DFT results

With scalar-relativistic MP2, we obtain for an isolated pair of neutral Li and Pb atoms (lowest electronic state found, relative to the separate atoms) (remark: not checked against measurements) an energy relative to the separated atoms at R = 0.125 Å of 10060.1 eV, an energy relative to the separated atoms at R = 0.15 Å of 7135.3 eV, an energy relative to the separated atoms at R = 0.2 Å of 3971.3 eV, an energy relative to the separated atoms at R = 0.25 Å of 2464.2 eV, an energy relative to the separated atoms at R = 0.3 Å of 1637.2 eV and an energy relative to the separated atoms at R = 0.35 Å of 1127.8 eV.
With r2SCAN+rVV10, we obtain for the reaction [C6H5N]H* + MoCl5 → [C6H5N]MoCl4* + HCl at a full inhibitor layer of aniline (bound by aniline → C6H6N* + ½ H2; 2.6 per nm²) on pristine Mo(110) (simulation cell cross-section 1.54 nm²) (remark: not checked against measurements) a transition-state energy relative to the separated reactants of -0.56 eV, an adsorbed-product state energy with respect to the isolated reactants of -1.33 eV and an overall reaction energy, separated reactants to separated products of -0.73 eV.